PBEsol predicts that Mg2O6SiZr (No. 25) (lattice fixed to that of Mg2ZrTiO6) has a ⟨dNN⟩ of 1.854 Å and an avg. NN distance at the Si site (5 neighbors) of 1.816 Å.
rVV10 gives Hf3Se5Te3W (No. 156) (lattice fixed to that of WMo3Se5Te3) a ⟨dNN⟩ of 2.715 Å and an avg. NN distance at the Hf site (6 neighbors) of 2.745 Å.
PBEsol predicts that an isolated sheet of CdO4Sn3 (uniaxially strained in-plane by +2%, normal to a shortest lattice vector, remaining dimensions unchanged) has a ⟨dNN⟩ of 2.213 Å, a separation of the outermost nuclei along the surface normal of 2.228 Å, a shortest center-to-vertex distance in the Cd coordination polyhedron of 2.193 Å and a first-shell Cd bond distance (max.) of 2.193 Å.
PBE+D3(BJ) gives MoS8W3 (No. 44) (under biaxial strain of +1.6% in the (010) plane, other dimensions fixed) a ⟨dNN⟩ of 2.415 Å, a shortest center-to-vertex distance in the S coordination polyhedron of 2.409 Å and a first-shell S bond distance (max.) of 2.420 Å.
PBEsol gives MgCd4O5 (P63mc) (+3.6% shear strain between [11-20] and [0001]) a ⟨dNN⟩ of 2.123 Å, a shortest center-to-vertex distance in the O coordination polyhedron of 1.957 Å and a first-shell O bond distance (max.) of 2.207 Å.
PBE+D3(BJ) predicts that MoSe2Te2W (No. 11) (uniaxially strained by +2.25% along [100], zero transverse strain) has a ⟨dNN⟩ of 2.616 Å, a shortest center-to-vertex distance in the Se coordination polyhedron of 2.503 Å and a first-shell Se bond distance (max.) of 2.555 Å.
PBEsol gives an isolated sheet of InS a ⟨dNN⟩ of 2.517 Å, a separation of the outermost nuclei along the surface normal of 5.153 Å, a cell parameter a of 3.844 Å and an avg. NN distance at the S site (3 neighbors) of 2.517 Å.
LDA gives CuGaO2 (No. 160) (under biaxial strain of +2.4% in the (10-10) plane, other dimensions fixed) a ⟨dNN⟩ of 1.897 Å, a shortest center-to-vertex distance in the Ga coordination polyhedron of 1.847 Å and a first-shell Ga bond distance (max.) of 1.965 Å.
PBE gives Ge4ScTa (No. 22) (uniaxially strained by +1.6% along [100], zero transverse strain) a ⟨dNN⟩ of 2.709 Å, a shortest center-to-vertex distance in the Sc coordination polyhedron of 2.717 Å and a first-shell Sc bond distance (max.) of 2.988 Å.
PBEsol predicts that O2Zr (No. 137) (remark: doubtful) has a ⟨dNN⟩ of 2.077 Å and an avg. NN distance at the Zr site (4 neighbors) of 2.077 Å.
r2SCAN predicts that Ca2O6SnTi (No. 123) (lattice fixed to that of Pb2TiSnO6) has a ⟨dNN⟩ of 2.134 Å and an avg. NN distance at the Ca site (12 neighbors) of 2.839 Å.
PBE predicts that CN7Nb8 (No. 164) (applied [1-100]–[0001] shear of +3%) has a ⟨dNN⟩ of 2.188 Å, a shortest center-to-vertex distance in the Nb coordination polyhedron of 2.180 Å and a first-shell Nb bond distance (max.) of 2.256 Å.
PBEsol gives MoO6Te (No. 85) (lattice fixed to that of WMoO6) a ⟨dNN⟩ of 1.856 Å and an avg. NN distance at the Te site (5 neighbors) of 1.897 Å.
PBE+D3(BJ) gives AsSb3Se2Te4 (Cm) (on the lattice of ScSb3Se2Te4) a ⟨dNN⟩ of 2.918 Å and an avg. NN distance at the As site (3 neighbors) of 2.725 Å.
PBE gives an isolated sheet of ClITl2 (+1.5% equibiaxial in-plane strain) a ⟨dNN⟩ of 3.123 Å, a separation of the outermost nuclei along the surface normal of 3.269 Å, a shortest center-to-vertex distance in the Tl coordination polyhedron of 2.977 Å and a first-shell Tl bond distance (max.) of 3.484 Å.
PBEsol predicts that BClN2Na4 (No. 123) (lattice fixed to that of Cu4BN2Cl) has a ⟨dNN⟩ of 1.836 Å and an avg. NN distance at the Na site (2 neighbors) of 2.010 Å.
PBE predicts that AsIn2P (No. 160) (under biaxial strain of +2.4% in the (0001) plane, other dimensions fixed) has a ⟨dNN⟩ of 2.643 Å, a shortest center-to-vertex distance in the In coordination polyhedron of 2.607 Å and a first-shell In bond distance (max.) of 2.700 Å.
PBE gives a sheet of WNI (on the lattice of WNBr) a ⟨dNN⟩ of 2.313 Å, a separation of the outermost nuclei along the surface normal of 3.047 Å and an avg. NN distance at the I site (3 neighbors) of 2.949 Å.
PBEsol gives MgS (No. 186) (under biaxial strain of -2.25% in the (11-20) plane, other dimensions fixed) a ⟨dNN⟩ of 2.408 Å, a shortest center-to-vertex distance in the S coordination polyhedron of 2.406 Å and a first-shell S bond distance (max.) of 2.417 Å.
PBEsol gives BiO8V2Y (No. 119) (under biaxial strain of +3% in the (110) plane, other dimensions fixed) a ⟨dNN⟩ of 1.840 Å, a shortest center-to-vertex distance in the V coordination polyhedron of 1.726 Å and a first-shell V bond distance (max.) of 1.732 Å.
PBEsol predicts that TiSi3O8 (P3m1) (+2.4% uniaxial strain along [1-100], other dimensions held) has a ⟨dNN⟩ of 1.641 Å, a shortest center-to-vertex distance in the Ti coordination polyhedron of 1.781 Å and a first-shell Ti bond distance (max.) of 1.821 Å.
PBE+D3(BJ) predicts that 3R-MoS2 (No. 160) (under biaxial strain of +1.5% in the (0001) plane, other dimensions fixed) has a ⟨dNN⟩ of 2.410 Å, a shortest center-to-vertex distance in the Mo coordination polyhedron of 2.410 Å and a first-shell Mo bond distance (max.) of 2.411 Å.
PBE predicts that an isolated sheet of Mo2S7SeW2 (+0.5% equibiaxial in-plane strain) has a ⟨dNN⟩ of 2.427 Å, a separation of the outermost nuclei along the surface normal of 3.330 Å, a shortest center-to-vertex distance in the Mo coordination polyhedron of 2.415 Å and a first-shell Mo bond distance (max.) of 2.539 Å.
PBEsol gives GaNbO6Sr2 (No. 123) (applied [100]–[001] shear of +1.2%) a ⟨dNN⟩ of 2.093 Å, a shortest center-to-vertex distance in the O coordination polyhedron of 1.943 Å and a first-shell O bond distance (max.) of 2.024 Å.
PBEsol gives N4Sn3 (No. 159) (uniaxially strained by +2.4% along [1-100], zero transverse strain) a ⟨dNN⟩ of 2.043 Å, a shortest center-to-vertex distance in the Sn coordination polyhedron of 2.037 Å and a first-shell Sn bond distance (max.) of 2.078 Å.
PBE predicts that Cd2Pb8S5Te5 (No. 8) (uniaxially strained by +2% along [100], zero transverse strain) has a ⟨dNN⟩ of 2.870 Å, a shortest center-to-vertex distance in the Cd coordination polyhedron of 2.616 Å and a first-shell Cd bond distance (max.) of 2.929 Å.
PBEsol gives CGe2O6 (No. 5) (applied [010]–[100] shear of +3%) a ⟨dNN⟩ of 1.546 Å, a shortest center-to-vertex distance in the O coordination polyhedron of 1.392 Å and a first-shell O bond distance (max.) of 1.740 Å.
PBEsol predicts that Al3As2Sb (No. 156) (lattice fixed to that of Ga3As2Sb) has a ⟨dNN⟩ of 2.481 Å and an avg. NN distance at the Al site (4 neighbors) of 2.521 Å.
PBE+D3(BJ) gives InTe (No. 187) (under biaxial strain of +1.5% in the (0001) plane, other dimensions fixed) a ⟨dNN⟩ of 2.830 Å, a shortest center-to-vertex distance in the Te coordination polyhedron of 2.868 Å and a first-shell Te bond distance (max.) of 2.870 Å.
rev-vdW-DF2 gives BN2Sb (No. 187) (lattice fixed to that of AlBN2) a ⟨dNN⟩ of 1.659 Å and an avg. NN distance at the Sb site (3 neighbors) of 1.659 Å.
PBEsol gives PtSi2Zr (No. 31) (under biaxial strain of +2.4% in the (001) plane, other dimensions fixed) a ⟨dNN⟩ of 2.608 Å, a shortest center-to-vertex distance in the Si coordination polyhedron of 2.553 Å and a first-shell Si bond distance (max.) of 2.981 Å.
PBE predicts that CrO4W (No. 71) (applied [001]–[010] shear of +4.5%) has a ⟨dNN⟩ of 1.958 Å, a shortest center-to-vertex distance in the O coordination polyhedron of 1.929 Å and a first-shell O bond distance (max.) of 2.027 Å.